ZrGe<sub>7</sub>O<sub>16</sub> (C2, #5), (11-2) surface plane / GGA-PBEsol / surface energy per unit area: 0.83 J/m²
Hf<sub>3</sub>Hg<sub>2</sub>N<sub>2</sub> (R-3m, #166), compare: mixture / LDA against the same mixture relaxed again / LDA decomposition energy (compound minus competing-phase mixture): 27 meV per atom
Co<sub>2</sub>Ni<sub>4</sub>Pt<sub>3</sub> (C2/m, #12) / r²SCAN / formation energy per atom: -0.09 eV atom⁻¹
trigonal elemental selenium / r²SCAN / high-frequency dielectric constant ε<sub>∞</sub> (r2SCAN): 10.53 [measured: electronic permittivity = 8 (in the basal plane, 298 K, crystalline)]